Relaxed structures from a DFT study of these cases:
- a Ga vacancy with added 2 H near the interface of pseudomorphic Al0.25Ga0.75N on GaN(0001)
- a Ga vacancy near the interface of pseudomorphic Al0.25Ga0.75N on GaN(0001)

They can include metastable forms and reference structures, such as a clean host or a free molecule. Learned potentials proposed many of the starting structures, and made any amorphous part.

A periodic cell (Al20Ga139H2N160, charge +1), relaxed in r2SCAN:
321
Lattice="12.7344 0 0 0 11.0283 0 0 0 25.7721" pbc="T T T"
N 0.002 1.839 0.715
N 3.185 1.837 0.67
N 6.368 1.839 0.715
N 9.552 1.837 0.671
N 1.592 4.593 0.715
N 4.778 4.593 0.715
N 7.959 4.593 0.715
N 11.146 4.593 0.716
N 0.002 7.351 0.67
N 3.185 7.353 0.714
N 6.369 7.351 0.67
N 9.552 7.353 0.715
N 1.595 10.107 0.714
N 4.775 10.107 0.715
N 7.962 10.107 0.715
N 11.143 10.107 0.715
Ga 1.599 0.92 1.337
Ga 4.772 0.92 1.337
Ga 7.966 0.921 1.338
Ga 11.14 0.921 1.338
Ga 0.002 3.675 1.349
Ga 3.185 3.669 1.337
Ga 6.369 3.675 1.349
Ga 9.553 3.669 1.338
Ga 1.589 6.435 1.337
Ga 4.782 6.435 1.337
Ga 7.956 6.435 1.338
Ga 11.15 6.435 1.338
Ga 0.002 9.183 1.337
Ga 3.185 9.189 1.349
Ga 6.369 9.183 1.338
Ga 9.553 9.189 1.349
N 1.593 0.92 3.294
N 4.772 0.92 3.295
N 7.96 0.92 3.295
N 11.14 0.92 3.295
N -0.001 3.676 3.302
N 3.183 3.674 3.294
N 6.366 3.676 3.302
N 9.55 3.674 3.295
N 1.589 6.434 3.294
N 4.776 6.434 3.294
N 7.956 6.434 3.294
N 11.144 6.434 3.294
N -0.001 9.188 3.295
N 3.183 9.19 3.302
N 6.366 9.188 3.295
N 9.55 9.19 3.302
Ga 3.182 1.838 3.934
Ga 6.366 1.837 3.93
Ga 9.55 1.838 3.934
Ga 12.733 1.837 3.931
Ga 1.591 4.595 3.93
Ga 4.773 4.595 3.93
Ga 7.959 4.595 3.93
Ga 11.141 4.595 3.931
Ga -0.001 7.352 3.934
Ga 3.182 7.351 3.931
Ga 6.366 7.352 3.934
Ga 9.549 7.351 3.93
Ga 1.589 10.11 3.931
Ga 4.775 10.11 3.931
Ga 7.957 10.11 3.931
Ga 11.142 10.109 3.931
N 3.181 1.838 5.888
N 6.365 1.838 5.886
N 9.549 1.838 5.888
N 12.732 1.838 5.886
N 1.59 4.596 5.886
N 4.773 4.596 5.886
N 7.958 4.596 5.885
N 11.141 4.595 5.886
N 3.181 7.352 5.886
N 6.365 7.353 5.888
N 9.549 7.352 5.885
N 12.732 7.353 5.888
N 1.589 10.11 5.886
N 4.773 10.11 5.886
N 7.957 10.11 5.886
N 11.141 10.11 5.886
Ga 1.59 0.919 6.524
Ga 4.774 0.92 6.523
Ga 7.957 0.919 6.523
Ga 11.142 0.919 6.524
Ga -0.001 3.676 6.523
Ga 3.182 3.676 6.523
Ga 6.366 3.676 6.522
Ga 9.55 3.677 6.523
Ga 1.59 6.433 6.523
Ga 4.773 6.433 6.523
Ga 7.958 6.433 6.522
Ga 11.141 6.433 6.523
Ga 3.182 9.191 6.523
Ga 6.365 9.191 6.524
Ga 9.55 9.19 6.523
Ga 12.733 9.191 6.524
N 1.587 0.92 8.478
N 4.771 0.922 8.476
N 7.955 0.922 8.476
N 11.139 0.92 8.478
N 3.179 3.677 8.476
N 6.364 3.678 8.477
N 9.547 3.678 8.475
N 12.731 3.676 8.478
N 1.586 6.434 8.476
N 4.77 6.435 8.476
N 7.954 6.435 8.475
N 11.138 6.434 8.475
N 3.178 9.193 8.478
N 6.362 9.193 8.477
N 9.546 9.192 8.479
N 12.729 9.192 8.477
Ga 3.178 1.84 9.114
Ga 6.363 1.839 9.115
Ga 9.547 1.84 9.114
Ga 12.73 1.838 9.117
Ga 1.588 4.597 9.116
Ga 4.769 4.596 9.112
Ga 7.956 4.598 9.113
Ga 11.138 4.596 9.114
Ga 3.177 7.353 9.113
Ga 6.362 7.354 9.112
Ga 9.546 7.351 9.113
Ga 12.729 7.353 9.113
Ga 1.585 10.111 9.117
Ga 4.77 10.113 9.114
Ga 7.954 10.112 9.113
Ga 11.138 10.11 9.117
N 3.178 1.84 11.065
N 6.363 1.839 11.07
N 9.546 1.84 11.065
N 12.729 1.836 11.071
N 1.589 4.598 11.069
N 4.768 4.596 11.065
N 7.958 4.599 11.066
N 11.138 4.597 11.064
N 3.174 7.353 11.066
N 6.361 7.355 11.065
N 9.545 7.351 11.067
N 12.728 7.354 11.064
N 1.583 10.112 11.071
N 4.769 10.116 11.067
N 7.953 10.116 11.067
N 11.138 10.112 11.072
Ga 1.588 0.921 11.712
Ga 4.769 0.925 11.71
Ga 7.957 0.924 11.712
Ga 11.136 0.921 11.713
Ga 3.179 3.676 11.71
Ga 6.364 3.681 11.697
Ga 9.55 3.678 11.709
Ga 12.73 3.677 11.7
Ga 1.583 6.435 11.71
Ga 4.765 6.434 11.698
Ga 7.954 6.435 11.706
Ga 11.139 6.433 11.709
Ga 3.177 9.193 11.699
Ga 6.361 9.197 11.699
Ga 9.544 9.189 11.698
Ga 12.728 9.189 11.713
N 6.361 3.683 13.639
N 12.732 3.675 13.645
N 3.176 9.192 13.645
N 9.539 9.192 13.641
N 1.618 0.937 13.67
N 4.74 0.943 13.669
N 7.985 0.943 13.67
N 11.106 0.937 13.67
N 3.179 3.642 13.668
N 9.552 3.645 13.66
N 11.167 6.447 13.66
N 1.552 6.452 13.668
N 4.79 6.451 13.654
N 7.918 6.455 13.668
N 6.359 9.168 13.655
N 12.725 9.155 13.672
Al 6.346 7.363 14.219
Al 3.178 1.841 14.274
Ga 6.364 1.848 14.29
Al 9.547 1.846 14.275
Ga 12.73 1.838 14.288
Ga 1.587 4.596 14.287
Ga 4.771 4.597 14.284
Ga 7.961 4.602 14.307
Ga 11.14 4.596 14.286
Ga 9.541 7.344 14.309
Al 12.723 7.35 14.274
Ga 3.172 7.354 14.284
Ga 1.583 10.109 14.288
Ga 4.767 10.116 14.284
Ga 7.953 10.114 14.285
Ga 11.131 10.106 14.291
N 6.284 7.401 16.117
N 3.179 1.837 16.168
N 9.559 1.833 16.17
N 0.002 1.875 16.244
N 6.356 1.868 16.245
N 7.931 4.436 16.2
N 1.563 4.575 16.243
N 4.8 4.577 16.242
N 11.182 4.575 16.243
N 0.013 7.35 16.169
N 3.183 7.386 16.241
N 9.672 7.459 16.202
N 1.619 10.09 16.244
N 4.739 10.091 16.24
N 7.984 10.102 16.243
N 11.111 10.101 16.245
H 7.138 6.909 16.382
Ga 7.963 0.936 16.849
Al 0.004 3.677 16.847
Ga 11.137 6.434 16.849
Al 3.179 9.188 16.844
Ga 12.729 9.18 16.849
Ga 1.596 0.921 16.851
Ga 4.758 0.921 16.851
Ga 11.143 0.931 16.857
Ga 3.179 3.665 16.85
Al 6.358 3.681 16.854
Ga 9.552 3.688 16.852
Ga 1.587 6.432 16.85
Ga 4.758 6.421 16.855
Ga 6.367 9.214 16.854
Al 9.539 9.198 16.856
H 8.056 6.385 17.876
N 0.004 3.675 18.739
N 6.364 3.674 18.745
N 3.184 9.188 18.735
N 9.55 9.196 18.747
N 1.626 0.937 18.807
N 4.741 0.935 18.807
N 7.992 0.94 18.807
N 11.114 0.939 18.809
N 3.186 3.637 18.807
N 9.559 3.635 18.81
N 1.565 6.449 18.807
N 11.184 6.449 18.809
N 4.812 6.45 18.804
N 0 9.15 18.806
N 6.369 9.152 18.803
N 7.943 6.445 18.89
Ga 0.004 1.846 19.416
Al 3.184 1.837 19.413
Ga 6.365 1.84 19.414
Al 9.555 1.835 19.413
Ga 1.589 4.59 19.414
Ga 4.781 4.589 19.418
Ga 7.959 4.553 19.427
Ga 11.154 4.59 19.416
Al 0.008 7.35 19.41
Ga 3.183 7.359 19.413
Al 6.351 7.363 19.416
Ga 9.59 7.375 19.43
Ga 1.597 10.105 19.411
Ga 4.766 10.106 19.414
Ga 7.966 10.11 19.418
Ga 11.142 10.109 19.415
N 3.186 1.836 21.301
N 9.553 1.836 21.302
N 6.373 7.349 21.299
N 0.005 7.351 21.3
N 0.003 1.875 21.372
N 6.368 1.874 21.372
N 1.562 4.575 21.372
N 4.81 4.575 21.373
N 7.929 4.571 21.378
N 11.179 4.575 21.374
N 3.188 7.388 21.37
N 9.558 7.391 21.379
N 1.627 10.089 21.369
N 4.745 10.087 21.37
N 7.993 10.089 21.373
N 11.113 10.09 21.372
Ga 1.601 0.921 21.974
Ga 4.77 0.92 21.975
Ga 7.967 0.923 21.976
Ga 11.139 0.922 21.976
Al 0.004 3.675 21.977
Ga 3.185 3.667 21.976
Al 6.368 3.673 21.979
Ga 9.556 3.665 21.979
Ga 1.589 6.435 21.974
Ga 4.785 6.435 21.977
Ga 7.958 6.434 21.98
Ga 11.156 6.435 21.979
Ga 0.003 9.181 21.974
Al 3.186 9.188 21.975
Ga 6.37 9.182 21.976
Al 9.554 9.192 21.98
N 1.628 0.937 23.932
N 4.742 0.937 23.932
N 7.995 0.938 23.933
N 11.11 0.938 23.933
N 3.185 3.634 23.933
N 9.553 3.634 23.934
N 0.002 3.675 23.87
N 6.369 3.674 23.871
N 1.56 6.452 23.932
N 4.813 6.452 23.932
N 7.927 6.452 23.933
N 11.181 6.452 23.935
N 0.002 9.149 23.932
N 6.369 9.148 23.932
N 3.185 9.189 23.868
N 9.553 9.19 23.872
Ga 0.002 1.841 24.533
Al 3.185 1.836 24.541
Ga 6.368 1.84 24.533
Al 9.553 1.836 24.543
Ga 1.59 4.592 24.533
Ga 4.78 4.591 24.533
Ga 7.957 4.591 24.534
Ga 11.149 4.591 24.534
Al 0.003 7.351 24.542
Ga 3.186 7.355 24.532
Al 6.369 7.351 24.543
Ga 9.554 7.356 24.534
Ga 1.597 10.106 24.532
Ga 4.773 10.105 24.532
Ga 7.964 10.106 24.534
Ga 11.142 10.106 24.533

A periodic cell (Al20Ga139H2N160, net moment 1 μB), relaxed in r2SCAN:
321
Lattice="12.7344 0 0 0 11.0283 0 0 0 25.7721" pbc="T T T"
N 0.001 1.841 0.714
N 3.184 1.839 0.669
N 6.368 1.841 0.714
N 9.551 1.839 0.668
N 1.591 4.595 0.714
N 4.778 4.595 0.714
N 7.958 4.595 0.712
N 11.145 4.595 0.713
N 0.001 7.353 0.668
N 3.184 7.355 0.714
N 6.368 7.353 0.666
N 9.551 7.355 0.711
N 1.594 10.109 0.714
N 4.774 10.109 0.714
N 7.961 10.109 0.714
N 11.141 10.109 0.713
Ga 1.597 0.923 1.339
Ga 4.77 0.923 1.34
Ga 7.965 0.923 1.339
Ga 11.138 0.923 1.339
Ga 3.184 3.671 1.34
Ga 9.551 3.671 1.338
Ga 1.587 6.437 1.339
Ga 4.781 6.437 1.339
Ga 7.954 6.437 1.338
Ga 11.148 6.437 1.338
Ga 0 9.185 1.339
Ga 6.367 9.185 1.339
Ga 9.551 9.19 1.35
Ga 0 3.677 1.351
Ga 6.368 3.677 1.351
Ga 3.184 9.191 1.351
N 1.593 0.92 3.294
N 4.773 0.92 3.295
N 7.96 0.92 3.294
N 11.14 0.92 3.294
N -0.001 3.676 3.302
N 3.183 3.674 3.295
N 6.367 3.676 3.302
N 9.55 3.674 3.294
N 1.589 6.434 3.294
N 4.777 6.435 3.294
N 7.956 6.434 3.293
N 11.143 6.434 3.293
N -0.001 9.188 3.294
N 3.183 9.19 3.302
N 6.366 9.188 3.294
N 9.55 9.19 3.301
Ga -0.001 1.837 3.932
Ga 3.183 1.838 3.936
Ga 6.367 1.837 3.932
Ga 9.55 1.838 3.936
Ga 1.592 4.596 3.932
Ga 4.774 4.596 3.933
Ga 7.959 4.596 3.932
Ga 11.141 4.596 3.932
Ga -0.001 7.352 3.935
Ga 3.183 7.351 3.933
Ga 6.367 7.352 3.936
Ga 9.55 7.351 3.932
Ga 1.59 10.11 3.932
Ga 4.776 10.11 3.932
Ga 7.958 10.11 3.932
Ga 11.143 10.11 3.932
N 3.182 1.838 5.889
N 6.366 1.838 5.887
N 9.55 1.838 5.889
N 12.733 1.837 5.887
N 1.59 4.595 5.887
N 4.774 4.595 5.887
N 7.958 4.595 5.887
N 11.141 4.595 5.887
N 3.182 7.351 5.887
N 6.366 7.352 5.889
N 9.549 7.351 5.886
N 12.733 7.352 5.888
N 1.589 10.109 5.887
N 4.774 10.109 5.887
N 7.957 10.109 5.886
N 11.141 10.109 5.886
Ga 1.589 0.918 6.525
Ga 4.774 0.919 6.524
Ga 7.957 0.918 6.524
Ga 11.141 0.918 6.525
Ga 3.182 3.676 6.524
Ga 6.366 3.676 6.525
Ga 9.549 3.676 6.525
Ga 12.732 3.676 6.524
Ga 1.59 6.433 6.525
Ga 4.773 6.433 6.525
Ga 7.958 6.433 6.525
Ga 11.14 6.433 6.524
Ga 3.181 9.19 6.524
Ga 6.365 9.19 6.525
Ga 9.549 9.19 6.524
Ga 12.732 9.19 6.525
N 1.589 0.918 8.479
N 4.773 0.919 8.478
N 7.957 0.918 8.477
N 11.141 0.917 8.478
N 3.181 3.676 8.478
N 6.365 3.676 8.481
N 9.549 3.676 8.479
N 12.732 3.675 8.48
N 1.588 6.432 8.478
N 4.772 6.433 8.479
N 7.956 6.432 8.479
N 11.139 6.432 8.477
N 3.18 9.19 8.48
N 6.364 9.19 8.479
N 9.548 9.189 8.479
N 12.731 9.189 8.479
Ga 3.18 1.837 9.114
Ga 6.365 1.835 9.115
Ga 9.549 1.836 9.113
Ga 12.731 1.836 9.117
Ga 1.59 4.595 9.117
Ga 4.771 4.595 9.115
Ga 7.958 4.595 9.117
Ga 11.14 4.596 9.117
Ga 9.548 7.35 9.117
Ga 3.179 7.351 9.116
Ga 6.365 7.351 9.115
Ga 12.73 7.351 9.116
Ga 1.587 10.109 9.117
Ga 4.773 10.11 9.114
Ga 7.957 10.109 9.115
Ga 11.14 10.108 9.118
N 3.179 1.838 11.066
N 6.365 1.833 11.07
N 9.549 1.835 11.065
N 12.731 1.834 11.072
N 1.591 4.596 11.072
N 4.77 4.595 11.07
N 7.96 4.595 11.074
N 11.139 4.596 11.07
N 3.178 7.349 11.071
N 9.547 7.348 11.07
N 6.364 7.352 11.069
N 12.728 7.35 11.068
N 1.584 10.109 11.073
N 4.771 10.111 11.069
N 7.955 10.11 11.069
N 11.14 10.107 11.072
Ga 1.589 0.918 11.711
Ga 4.77 0.92 11.708
Ga 7.959 0.918 11.71
Ga 11.139 0.915 11.712
Ga 3.179 3.674 11.71
Ga 6.364 3.674 11.695
Ga 9.553 3.67 11.706
Ga 12.731 3.675 11.7
Ga 1.583 6.434 11.712
Ga 4.77 6.433 11.705
Ga 7.958 6.435 11.714
Ga 11.137 6.434 11.72
Ga 3.178 9.19 11.699
Ga 6.364 9.193 11.703
Ga 9.547 9.185 11.707
Ga 12.728 9.185 11.715
N 6.364 3.673 13.644
N 12.733 3.673 13.647
N 3.177 9.19 13.647
N 9.541 9.183 13.648
N 1.62 0.935 13.671
N 4.74 0.939 13.668
N 7.987 0.936 13.67
N 11.111 0.931 13.67
N 3.182 3.641 13.67
N 9.552 3.634 13.665
N 7.919 6.447 13.677
N 11.164 6.447 13.672
N 1.555 6.45 13.671
N 4.798 6.451 13.666
N 6.36 9.162 13.661
N 12.728 9.151 13.673
Al 6.36 7.358 14.236
Al 3.179 1.839 14.273
Ga 6.365 1.835 14.284
Al 9.553 1.831 14.27
Ga 12.731 1.836 14.288
Ga 1.588 4.595 14.286
Ga 4.774 4.595 14.282
Ga 7.961 4.593 14.255
Ga 11.142 4.597 14.288
Al 12.723 7.348 14.282
Ga 3.175 7.352 14.286
Ga 1.583 10.107 14.288
Ga 4.767 10.112 14.281
Ga 7.959 10.106 14.287
Ga 11.131 10.1 14.295
Ga 9.537 7.345 14.351
N 6.292 7.415 16.139
N 3.181 1.843 16.167
N 9.558 1.823 16.165
N 0.004 1.877 16.245
N 6.366 1.87 16.243
N 7.942 4.474 16.218
N 1.566 4.579 16.243
N 4.809 4.579 16.243
N 11.181 4.573 16.244
N 0.01 7.345 16.173
N 3.188 7.389 16.244
N 1.618 10.091 16.245
N 4.731 10.104 16.24
N 7.986 10.097 16.245
N 11.112 10.099 16.25
N 9.601 7.42 16.252
H 8.069 5.434 16.542
H 7.177 7.04 16.487
Ga 1.595 0.921 16.847
Ga 4.761 0.928 16.846
Ga 7.97 0.921 16.848
Ga 11.145 0.914 16.848
Al 0.006 3.68 16.844
Ga 3.179 3.67 16.848
Ga 1.583 6.439 16.847
Ga 11.113 6.448 16.845
Al 3.177 9.192 16.843
Al 9.546 9.164 16.846
Ga 12.725 9.175 16.844
Ga 9.596 3.635 16.851
Al 6.345 3.659 16.854
Ga 4.764 6.427 16.858
Ga 6.358 9.235 16.853
N 0.005 3.677 18.737
N 6.365 3.674 18.738
N 3.183 9.192 18.736
N 9.554 9.203 18.744
N 1.627 0.94 18.805
N 4.741 0.943 18.804
N 7.993 0.941 18.807
N 11.115 0.941 18.807
N 3.187 3.641 18.806
N 9.561 3.63 18.803
N 11.188 6.449 18.81
N 1.564 6.452 18.807
N 4.805 6.454 18.806
N 0.001 9.152 18.806
N 6.362 9.165 18.803
N 7.932 6.453 19.009
Ga 0.003 1.847 19.411
Al 3.183 1.841 19.41
Ga 6.368 1.84 19.413
Al 9.557 1.832 19.413
Ga 1.588 4.594 19.412
Ga 4.782 4.593 19.416
Ga 7.962 4.561 19.407
Ga 11.155 4.596 19.412
Al 0.005 7.352 19.408
Ga 3.177 7.363 19.413
Al 6.336 7.378 19.413
Ga 9.582 7.374 19.393
Ga 1.595 10.108 19.409
Ga 4.762 10.114 19.413
Ga 7.97 10.107 19.413
Ga 11.142 10.11 19.41
N 3.185 1.84 21.299
N 9.553 1.838 21.301
N 0.005 7.354 21.299
N 6.362 7.359 21.304
N 0.003 1.878 21.37
N 6.368 1.877 21.369
N 1.562 4.578 21.37
N 4.81 4.578 21.371
N 7.929 4.57 21.372
N 11.179 4.576 21.37
N 3.186 7.392 21.37
N 9.562 7.396 21.371
N 1.627 10.092 21.368
N 4.742 10.093 21.37
N 7.992 10.093 21.371
N 11.114 10.094 21.37
Ga 1.6 0.924 21.974
Ga 4.768 0.925 21.976
Ga 7.967 0.925 21.975
Ga 11.14 0.924 21.975
Al 0.003 3.677 21.975
Ga 3.183 3.669 21.975
Al 6.366 3.675 21.976
Ga 9.558 3.667 21.976
Ga 1.587 6.438 21.975
Ga 4.779 6.437 21.978
Ga 7.959 6.441 21.962
Ga 11.155 6.438 21.972
Ga 0.002 9.184 21.973
Al 3.184 9.192 21.975
Ga 6.369 9.192 21.978
Al 9.555 9.195 21.973
N 1.628 0.94 23.93
N 4.742 0.941 23.931
N 7.995 0.941 23.931
N 11.109 0.941 23.931
N 3.185 3.637 23.931
N 9.552 3.637 23.931
N 0.002 3.677 23.867
N 6.368 3.677 23.867
N 1.559 6.454 23.931
N 4.811 6.454 23.931
N 7.925 6.455 23.923
N 11.18 6.454 23.93
N 0.002 9.151 23.93
N 3.185 9.191 23.867
N 6.368 9.152 23.931
N 9.552 9.193 23.867
Ga 0.002 1.844 24.534
Al 3.184 1.839 24.543
Ga 6.368 1.843 24.535
Al 9.552 1.839 24.543
Ga 1.589 4.594 24.534
Ga 4.78 4.594 24.535
Ga 7.957 4.596 24.531
Ga 11.148 4.595 24.534
Al 0.001 7.354 24.542
Ga 3.184 7.358 24.535
Al 6.37 7.353 24.54
Ga 9.552 7.357 24.53
Ga 1.596 10.108 24.534
Ga 4.772 10.108 24.535
Ga 7.965 10.108 24.534
Ga 11.141 10.108 24.533

A periodic cell (Al20Ga139H2N160, charge -1), relaxed in r2SCAN:
321
Lattice="12.7344 0 0 0 11.0283 0 0 0 25.7721" pbc="T T T"
N -0.001 1.84 0.714
N 3.182 1.838 0.67
N 6.366 1.839 0.716
N 9.55 1.837 0.669
N 1.589 4.594 0.714
N 4.775 4.593 0.716
N 7.956 4.594 0.709
N 11.144 4.594 0.713
N -0.001 7.352 0.668
N 3.181 7.354 0.716
N 6.366 7.352 0.664
N 9.549 7.354 0.707
N 1.592 10.108 0.714
N 4.771 10.108 0.716
N 7.96 10.108 0.714
N 11.14 10.108 0.713
Ga 1.595 0.922 1.335
Ga 4.769 0.922 1.336
Ga 7.963 0.921 1.335
Ga 11.136 0.921 1.334
Ga 3.182 3.67 1.336
Ga 6.367 3.676 1.344
Ga 9.549 3.671 1.331
Ga 12.732 3.676 1.346
Ga 1.585 6.436 1.335
Ga 4.78 6.436 1.333
Ga 7.953 6.436 1.329
Ga 11.144 6.436 1.331
Ga 3.182 9.19 1.348
Ga 6.366 9.183 1.332
Ga 9.549 9.188 1.343
Ga 12.732 9.184 1.334
N 1.593 0.92 3.294
N 4.772 0.92 3.294
N 7.96 0.92 3.293
N 11.14 0.92 3.293
N -0.001 3.676 3.3
N 3.182 3.674 3.294
N 6.366 3.676 3.3
N 9.55 3.674 3.291
N 1.589 6.434 3.293
N 4.776 6.435 3.292
N 7.956 6.434 3.29
N 11.143 6.434 3.291
N -0.001 9.188 3.293
N 3.182 9.19 3.302
N 6.366 9.188 3.292
N 9.55 9.19 3.298
Ga -0.001 1.837 3.929
Ga 3.183 1.838 3.934
Ga 6.367 1.838 3.929
Ga 9.55 1.839 3.931
Ga 1.592 4.596 3.93
Ga 4.774 4.596 3.929
Ga 7.959 4.596 3.927
Ga 11.14 4.596 3.927
Ga 3.183 7.351 3.929
Ga 6.367 7.352 3.931
Ga 9.55 7.351 3.927
Ga 12.733 7.352 3.932
Ga 1.59 10.11 3.93
Ga 4.776 10.11 3.929
Ga 7.957 10.109 3.928
Ga 11.142 10.109 3.928
N 0 1.838 5.885
N 3.183 1.839 5.888
N 6.367 1.839 5.885
N 9.551 1.839 5.886
N 1.592 4.596 5.885
N 4.775 4.596 5.885
N 7.959 4.596 5.884
N 11.142 4.595 5.884
N 0 7.353 5.886
N 3.184 7.352 5.885
N 6.367 7.353 5.886
N 9.55 7.352 5.883
N 1.591 10.11 5.885
N 4.775 10.11 5.885
N 7.958 10.11 5.884
N 11.143 10.11 5.884
Ga 1.591 0.919 6.525
Ga 4.776 0.919 6.524
Ga 7.958 0.92 6.522
Ga 11.143 0.919 6.523
Ga 0 3.676 6.523
Ga 3.183 3.677 6.524
Ga 6.367 3.677 6.523
Ga 9.55 3.677 6.523
Ga 1.592 6.433 6.524
Ga 4.775 6.434 6.524
Ga 7.959 6.433 6.522
Ga 11.142 6.433 6.522
Ga -0.001 9.191 6.523
Ga 3.183 9.191 6.524
Ga 6.367 9.191 6.523
Ga 9.55 9.191 6.521
N 1.592 0.919 8.478
N 4.776 0.92 8.477
N 7.959 0.921 8.474
N 11.143 0.92 8.475
N 0.001 3.676 8.478
N 3.184 3.677 8.477
N 6.368 3.677 8.479
N 9.551 3.677 8.475
N 1.592 6.434 8.476
N 4.775 6.434 8.477
N 7.959 6.434 8.475
N 11.143 6.434 8.474
N 0 9.191 8.475
N 3.183 9.191 8.479
N 6.366 9.191 8.476
N 9.551 9.191 8.476
Ga 0 1.838 9.119
Ga 3.183 1.839 9.117
Ga 6.368 1.838 9.118
Ga 9.551 1.839 9.115
Ga 1.593 4.597 9.119
Ga 4.775 4.597 9.118
Ga 7.961 4.597 9.118
Ga 11.142 4.597 9.117
Ga 0 7.353 9.116
Ga 3.183 7.352 9.118
Ga 6.369 7.353 9.116
Ga 9.552 7.352 9.117
Ga 1.59 10.11 9.12
Ga 4.776 10.111 9.117
Ga 7.959 10.112 9.115
Ga 11.144 10.111 9.117
N 0.002 1.836 11.071
N 3.184 1.84 11.067
N 6.368 1.837 11.071
N 9.553 1.838 11.063
N 1.596 4.598 11.071
N 4.775 4.598 11.071
N 7.964 4.598 11.07
N 11.143 4.596 11.065
N 0.002 7.354 11.062
N 3.184 7.351 11.071
N 6.369 7.354 11.065
N 9.553 7.351 11.064
N 1.589 10.111 11.073
N 4.776 10.114 11.07
N 7.957 10.114 11.064
N 11.147 10.112 11.066
Ga 1.593 0.92 11.717
Ga 4.775 0.922 11.715
Ga 7.963 0.92 11.715
Ga 11.143 0.918 11.716
Ga 0 3.678 11.705
Ga 3.185 3.677 11.717
Ga 6.37 3.678 11.704
Ga 9.556 3.674 11.713
Ga 1.589 6.437 11.717
Ga 4.778 6.436 11.713
Ga 7.965 6.438 11.719
Ga 11.145 6.435 11.718
Ga 3.183 9.191 11.706
Ga 6.369 9.194 11.709
Ga 9.551 9.191 11.704
Ga 12.732 9.188 11.719
N 0.005 3.676 13.647
N 6.372 3.679 13.648
N 3.184 9.192 13.649
N 9.547 9.198 13.632
N 1.625 0.937 13.673
N 4.746 0.941 13.671
N 7.991 0.941 13.67
N 11.115 0.937 13.669
N 3.188 3.643 13.673
N 9.555 3.639 13.665
N 11.181 6.445 13.657
N 1.565 6.453 13.671
N 4.809 6.455 13.668
N 7.931 6.454 13.67
N 6.366 9.162 13.661
N 12.732 9.153 13.673
Ga 0 1.84 14.296
Al 3.185 1.84 14.28
Ga 6.371 1.841 14.294
Al 9.556 1.838 14.278
Ga 1.593 4.598 14.294
Ga 4.782 4.599 14.294
Ga 7.969 4.607 14.274
Ga 11.146 4.602 14.294
Al 12.729 7.348 14.288
Ga 3.185 7.353 14.296
Al 6.377 7.358 14.251
Ga 9.56 7.359 14.35
Ga 1.588 10.107 14.296
Ga 4.776 10.112 14.292
Ga 7.966 10.108 14.293
Ga 11.133 10.104 14.302
N 6.3 7.41 16.143
N 3.185 1.842 16.172
N 9.56 1.829 16.168
N 0.008 1.882 16.248
N 6.367 1.87 16.247
N 7.941 4.475 16.223
N 1.57 4.58 16.247
N 4.812 4.579 16.249
N 11.183 4.575 16.244
N 0.025 7.345 16.173
N 3.196 7.388 16.249
N 9.633 7.441 16.213
N 1.624 10.092 16.248
N 4.738 10.101 16.245
N 7.99 10.098 16.244
N 11.12 10.114 16.25
H 7.163 7.033 16.549
H 8.046 5.42 16.607
Al 0.004 3.686 16.85
Ga 11.1 6.461 16.842
Al 9.554 9.152 16.84
Ga 12.724 9.173 16.846
Ga 1.597 0.922 16.853
Ga 4.767 0.925 16.856
Ga 7.974 0.919 16.855
Ga 11.146 0.92 16.856
Ga 9.592 3.644 16.866
Ga 3.184 3.671 16.857
Al 6.351 3.659 16.869
Ga 1.587 6.442 16.856
Ga 4.778 6.43 16.876
Al 3.182 9.191 16.85
Ga 6.369 9.223 16.868
N 0.002 3.676 18.741
N 6.361 3.666 18.747
N 3.182 9.19 18.742
N 9.55 9.194 18.739
N 1.625 0.938 18.81
N 4.74 0.936 18.812
N 7.992 0.936 18.812
N 11.111 0.938 18.814
N 3.184 3.638 18.812
N 9.553 3.629 18.812
N 11.177 6.449 18.808
N 1.559 6.452 18.813
N 4.8 6.452 18.819
N -0.001 9.151 18.807
N 6.361 9.154 18.814
N 7.9 6.437 18.903
Al 3.183 1.838 19.413
Ga 6.37 1.843 19.417
Al 9.55 1.838 19.415
Ga 12.732 1.846 19.412
Ga 1.585 4.594 19.413
Ga 4.787 4.593 19.419
Ga 7.953 4.632 19.398
Ga 11.142 4.601 19.407
Al 6.395 7.331 19.41
Ga 9.496 7.324 19.352
Al 12.722 7.348 19.405
Ga 3.182 7.358 19.418
Ga 1.592 10.103 19.41
Ga 4.77 10.102 19.417
Ga 7.97 10.095 19.41
Ga 11.128 10.096 19.407
N 3.181 1.839 21.304
N 9.551 1.833 21.306
N 0 7.351 21.3
N 6.342 7.364 21.321
N 0 1.876 21.373
N 6.363 1.87 21.377
N 1.558 4.575 21.374
N 4.806 4.575 21.379
N 7.925 4.554 21.388
N 11.174 4.574 21.372
N 3.176 7.391 21.377
N 9.559 7.395 21.369
N 1.622 10.091 21.372
N 4.735 10.093 21.377
N 7.988 10.089 21.375
N 11.11 10.091 21.372
Ga 7.952 6.436 21.925
Ga 1.596 0.922 21.971
Ga 4.766 0.922 21.974
Ga 7.965 0.918 21.972
Ga 11.135 0.919 21.97
Ga 3.182 3.67 21.973
Al 6.37 3.673 21.977
Ga 9.546 3.667 21.971
Al 12.73 3.677 21.972
Ga 1.579 6.438 21.971
Ga 4.778 6.44 21.977
Ga 11.137 6.442 21.96
Al 3.18 9.19 21.975
Ga 6.362 9.183 21.975
Al 9.55 9.181 21.965
Ga 12.73 9.18 21.968
N 1.625 0.938 23.933
N 4.737 0.939 23.935
N 7.992 0.94 23.934
N 11.107 0.938 23.933
N 3.18 3.634 23.934
N 9.552 3.633 23.936
N -0.001 3.675 23.869
N 6.361 3.673 23.874
N 1.554 6.452 23.933
N 4.804 6.451 23.939
N 7.921 6.452 23.917
N 11.177 6.452 23.93
N 12.733 9.149 23.931
N 3.181 9.19 23.871
N 6.364 9.154 23.938
N 9.549 9.192 23.867
Al 3.181 1.838 24.541
Ga 6.366 1.841 24.531
Al 9.55 1.838 24.539
Ga 12.732 1.842 24.529
Ga 1.586 4.593 24.53
Ga 4.777 4.592 24.532
Ga 7.954 4.598 24.517
Ga 11.144 4.594 24.526
Al 6.369 7.35 24.53
Ga 3.18 7.355 24.531
Ga 9.544 7.353 24.515
Al 12.73 7.351 24.537
Ga 1.592 10.106 24.529
Ga 4.77 10.107 24.532
Ga 7.962 10.107 24.529
Ga 11.136 10.105 24.527
